{"formula": "(101) Ta4NbW5 surface", "sg": "#123", "case": "9.4 Å film", "xc": "r²SCAN", "surface energy [J/m²]": 3.61}
{"formula": "(100) TiAlN surface", "sg": "#119", "case": "8.3 Å film", "xc": "optB86b-vdW", "remark": "doubtful: it includes the strain energy of another functional's geometry", "surface energy [J/m²]": 1.31}
{"formula": "(0001) MnPt2Al4 surface", "sg": "#166", "case": "13.5 Å film", "xc": "GGA-PBEsol", "surface energy [J/m²]": 1.59}
{"formula": "(010) Co5Pt6Cu surface", "sg": "#65", "case": "5.7 Å film", "xc": "EAM (force field)", "surface energy [J/m²]": 2.59}
{"formula": "(100) Ag2SnSTe2 surface", "sg": "#36", "case": "6.6 Å film", "xc": "r²SCAN+D3(BJ)", "surface energy [J/m²]": 0.26}
{"formula": "(001) CrNi2 surface", "sg": "#139", "case": "10.7 Å film", "xc": "MACE-MPA-0 (machine-learned potential)", "surface energy [J/m²]": 2.59}
{"formula": "Pb4SnSe5", "sg": "Immm", "case": "(100) surface, 4.3 Å film", "xc": "GAM", "remark": "doubtful: it includes the strain energy of another functional's geometry", "surface energy [J/m²]": 0.10}
{"formula": "(110) L10 NiFe surface", "sg": "#123", "case": "5.2 Å film", "xc": "GGA-PBEsol", "surface energy [J/m²]": 2.75}
{"formula": "(110) Ca2Ag surface", "sg": "#62", "case": "5.3 Å film", "xc": "PET-OMAD-S (machine-learned potential)", "surface energy [J/m²]": 0.51}
{"formula": "(010) monoclinic TbHO2 surface", "case": "3.6 Å film", "xc": "PET-OMat-S (machine-learned potential)", "surface energy [J/m²]": 0.68}
{"formula": "(11-20) TaV3Ga2C2 surface", "sg": "#156", "case": "4.4 Å film", "xc": "SevenNet-0 (machine-learned potential)", "surface energy [J/m²]": 2.39}
{"formula": "AgIn4", "sg": "I4/mmm", "case": "(110) surface, 4.6 Å film", "xc": "r²SCAN", "surface energy [J/m²]": 0.51}
{"formula": "InSn2Sb", "sg": "I-42d", "case": "(110) surface, 7.0 Å film", "xc": "LDA", "remark": "doubtful: it includes the strain energy of another functional's geometry", "surface energy [J/m²]": 0.56}
{"formula": "(100) Ba2MgP2 surface", "sg": "#36", "case": "4.4 Å film", "xc": "HSE06", "surface energy [J/m²]": 0.57}
{"formula": "(100) MoP2 surface", "sg": "#36", "case": "6.2 Å film", "xc": "r²SCAN", "surface energy [J/m²]": 2.40}
{"formula": "(100) SrPd2GaSi surface", "sg": "#129", "case": "4.3 Å film", "xc": "PET-MAD-S 1.6 (machine-learned potential)", "surface energy [J/m²]": 0.98}
{"formula": "Rh2NiGe", "sg": "Fm-3m", "case": "(110) surface, 8.3 Å film", "xc": "HSE06", "remark": "doubtful: it includes the strain energy of another functional's geometry", "surface energy [J/m²]": 1.04}
{"formula": "(101) VMo4Si3 surface", "sg": "#140", "case": "10.7 Å film", "xc": "r²SCAN", "surface energy [J/m²]": 2.55}
{"formula": "Ir8Cu", "sg": "I4/mmm", "case": "(110) surface, 11.4 Å film", "xc": "LDA (VWN)", "remark": "doubtful: it includes the strain energy of another functional's geometry", "surface energy [J/m²]": 3.41}
{"formula": "(100) MgHf2Ni2 surface", "sg": "#127", "case": "14.4 Å film", "xc": "GGA-PBEsol", "surface energy [J/m²]": 2.10}
{"formula": "CuAl11", "sg": "C2/m", "case": "(100) surface, 7.2 Å film", "xc": "N12", "remark": "doubtful: it includes the strain energy of another functional's geometry", "surface energy [J/m²]": 1.01}
{"formula": "LaTi2Rh2", "sg": "I4/mmm", "case": "(100) surface, 8.5 Å film", "xc": "r²SCAN", "surface energy [J/m²]": 1.70}
{"formula": "(110) Ti2Rh surface", "sg": "#139", "case": "6.4 Å film", "xc": "PET-OMat-S (machine-learned potential)", "surface energy [J/m²]": 1.87}
{"formula": "(100) Pb3SeTe2 surface", "sg": "#59", "case": "4.5 Å film", "xc": "PET-OMat-S (machine-learned potential)", "surface energy [J/m²]": 0.16}
{"formula": "(110) Cd2OSe surface", "sg": "#122", "case": "3.9 Å film", "xc": "HISS", "remark": "doubtful: it includes the strain energy of another functional's geometry", "surface energy [J/m²]": 0.35}
{"formula": "LiAs", "sg": "P21/c", "case": "(010) surface, 10.5 Å film", "xc": "PET-MAD-S 1.6 (machine-learned potential)", "surface energy [J/m²]": 0.62}
{"formula": "(010) Ti5Ge surface", "sg": "#65", "case": "19.1 Å film", "xc": "HSE06", "remark": "doubtful: it includes the strain energy of another functional's geometry", "surface energy [J/m²]": 2.24}
{"formula": "(001) orthorhombic antiperovskite Ba3GeO surface", "case": "14.9 Å film", "xc": "HSE06", "surface energy [J/m²]": 0.43}
{"formula": "V3Al", "sg": "Fm-3m", "case": "(110) surface, 8.5 Å film", "xc": "MS-PBEl", "remark": "doubtful: it includes the strain energy of another functional's geometry", "surface energy [J/m²]": 2.39}
{"formula": "(10-10) D019 Ti3In surface", "case": "15.2 Å film", "xc": "LDA", "remark": "doubtful: it includes the strain energy of another functional's geometry", "surface energy [J/m²]": 1.97}
{"formula": "(010) Sr2GeO4 surface", "sg": "#70", "case": "7.8 Å film", "xc": "optB86b-vdW", "remark": "doubtful: it includes the strain energy of another functional's geometry", "surface energy [J/m²]": 1.19}
{"formula": "(010) Ti2VO6 surface", "sg": "#58", "case": "9.9 Å film", "xc": "HSE06", "surface energy [J/m²]": 0.86}